Formula; Symmetry; System; Theory; Result
tetragonal Mg2GdLi; I4/mmm, #139; in the Mg2GdAg lattice; DFT (PBEsol); magnetic moment 0.00 μB per atom
monoclinic Cs2CoSeSF; Cm, #8; uniaxially strained by +1% along [11-20]; HSE06 hybrid DFT; "calculated smallest direct gap 1.998 eV; energy relative to the unstrained cell 0.548 meV/atom; uniaxial stress, positive in tension 0.755 GPa"